First-principles data

Formula & Case & Functional & Remark & Result \\
\hline
a-In-Ga-O (cation ratio In:Ga = 1:2) & O atom (neighbours Ga at 1.84 Å (which has 4 O), In at 2.08 Å (5 O), In at 2.27 Å (5 O)), defect-free, quenched sample 7, 1 eV broadening, energy scale calibrated to ZnO's measured peak & LAK with a full core hole on r2SCAN geometries & such values missed their lab check; a learned potential made the glass & oxygen K-edge photoabsorption onset (defined by σ reaching 0.25 Mb) 531.31 eV; O K-edge absorption centroid position in the 528–548 eV window 538.44 eV; energy of the 1st of 3 peaks in the oxygen K-edge X-ray absorption spectrum 533.1 eV; absorption peak position E$_{peak}$ at the O K edge (peak 2 of 3) 537.9 eV; position of the 3rd of 3 oxygen K-edge X-ray absorption peaks 542.3 eV \\
amorphous In-Ga-Zn oxide (In:Ga:Zn = 1:4:1) & O atom (neighbours Ga at 1.82 Å (which has 4 O), Ga at 1.87 Å (5 O), Zn at 1.94 Å (4 O)), defect-free, quenched sample 6, 1 eV broadening, energy scale calibrated to ZnO's measured peak & LAK with a full core hole on r2SCAN geometries & such values missed their lab check; a learned potential made the glass & oxygen K-edge photoabsorption onset (defined by σ reaching 0.25 Mb) 532.22 eV; O K-edge absorption centroid position in the 528–548 eV window 538.72 eV; energy of the 1st of 4 peaks in the oxygen K-edge X-ray absorption spectrum 535.6 eV; absorption peak position E$_{peak}$ at the O K edge (peak 2 of 4) 538.8 eV; position of the 3rd of 4 oxygen K-edge X-ray absorption peaks 541.7 eV; X-ray absorption peak energy E$_p$ (O K edge, 4th of 4 peaks) 544.1 eV \\
amorphous 1:1:2 indium-gallium-zinc oxide & O atom (neighbours Ga at 1.96 Å (which has 5 O), Zn at 2.00 Å (4 O), In at 2.06 Å (4 O)), defect-free, quenched sample 8, 1 eV broadening, energy scale calibrated to ZnO's measured peak & r2SCAN with a full core hole & such values missed their lab check; a learned potential made the glass & oxygen K-edge photoabsorption onset (defined by σ reaching 0.25 Mb) 530.78 eV; O K-edge absorption centroid position in the 528–548 eV window 538.59 eV; energy of the 1st of 3 peaks in the oxygen K-edge X-ray absorption spectrum 534.2 eV; absorption peak position E$_{peak}$ at the O K edge (peak 2 of 3) 539.3 eV; position of the 3rd of 3 oxygen K-edge X-ray absorption peaks 546.5 eV \\
amorphous In-Zn oxide (In:Zn = 1:1) & O atom (neighbours Zn at 1.94 Å (which has 5 O), In at 2.09 Å (5 O), In at 2.19 Å (6 O), In at 2.19 Å (6 O)), defect-free, quenched sample 3, 1 eV broadening, energy scale calibrated to ZnO's measured peak & r2SCAN with a full core hole & such values missed their lab check; a learned potential made the glass & oxygen K-edge photoabsorption onset (defined by σ reaching 0.25 Mb) 532.29 eV; O K-edge absorption centroid position in the 528–548 eV window 538.18 eV; energy of the 1st of 2 peaks in the oxygen K-edge X-ray absorption spectrum 534.5 eV; absorption peak position E$_{peak}$ at the O K edge (peak 2 of 2) 537.3 eV \\
a-Ga-Zn-O (cation ratio Ga:Zn = 1:5) & O atom (neighbours Zn at 1.96 Å (which has 4 O), Zn at 1.96 Å (4 O), Zn at 2.01 Å (4 O), Zn at 2.02 Å (4 O)), defect-free, quenched sample 7, 1 eV broadening, energy scale calibrated to ZnO's measured peak & r2SCAN with half a core hole & such values missed their lab check; a learned potential made the glass & oxygen K-edge photoabsorption onset (defined by σ reaching 0.25 Mb) 531.63 eV; O K-edge absorption centroid position in the 528–548 eV window 539.15 eV; energy of the 1st of 3 peaks in the oxygen K-edge X-ray absorption spectrum 534.3 eV; absorption peak position E$_{peak}$ at the O K edge (peak 2 of 3) 537.9 eV; position of the 3rd of 3 oxygen K-edge X-ray absorption peaks 544.9 eV \\
amorphous InGaZnO4 of low density (5.53 g/cm³) & O atom (neighbours Ga at 1.81 Å (which has 4 O), Zn at 2.11 Å (4 O), In at 2.24 Å (4 O), In at 2.49 Å (5 O); 2.14 Å from the defect) at an O vacancy (charge +2; the missing O was bonded to 2 In and 1 Ga; nearest metals In at 2.2 Å, Ga at 2.3 Å, In at 2.4 Å, In at 3.3 Å and Ga at 3.6 Å), 1 eV broadening, energy scale calibrated to ZnO's measured peak & r2SCAN with half a core hole & such values missed their lab check; a learned potential made the glass & oxygen K-edge photoabsorption onset (defined by σ reaching 0.25 Mb) 531.62 eV; O K-edge absorption centroid position in the 528–548 eV window 538.38 eV; energy of the 1st of 4 peaks in the oxygen K-edge X-ray absorption spectrum 535.1 eV; absorption peak position E$_{peak}$ at the O K edge (peak 2 of 4) 538.0 eV; position of the 3rd of 4 oxygen K-edge X-ray absorption peaks 542.8 eV; X-ray absorption peak energy E$_p$ (O K edge, 4th of 4 peaks) 546.4 eV \\
amorphous 3:2:1 indium-gallium-zinc oxide & O atom (neighbours Ga at 1.86 Å (which has 4 O), Ga at 1.93 Å (5 O), In at 2.28 Å (6 O), In at 2.37 Å (6 O)), defect-free, quenched sample 8, 1 eV broadening, energy scale calibrated to ZnO's measured peak & r2SCAN with a full core hole & such values missed their lab check; a learned potential made the glass & oxygen K-edge photoabsorption onset (defined by σ reaching 0.25 Mb) 532.73 eV; O K-edge absorption centroid position in the 528–548 eV window 538.56 eV; energy of the 1st of 2 peaks in the oxygen K-edge X-ray absorption spectrum 534.5 eV; absorption peak position E$_{peak}$ at the O K edge (peak 2 of 2) 536.5 eV \\
amorphous In-Ga-Zn oxide (In:Ga:Zn = 3:1:1) & mean spectrum of 64 random O atoms, defect-free, 1 eV broadening, energy scale calibrated to ZnO's measured peak & LAK with a full core hole on r2SCAN geometries & such values missed their lab check; a learned potential made the glass & oxygen K-edge photoabsorption onset (defined by σ reaching 0.25 Mb) 531.70 eV; O K-edge absorption centroid position in the 528–548 eV window 538.38 eV; energy of the 1st of 2 peaks in the oxygen K-edge X-ray absorption spectrum 533.9 eV; absorption peak position E$_{peak}$ at the O K edge (peak 2 of 2) 537.7 eV \\